Simulation summary

Formula	Symmetry	Functional	Remark	Calculated band gap E$_g$ [eV]
In$_2$CuCo	P4/mmm	r2SCAN	not the ground state	0.00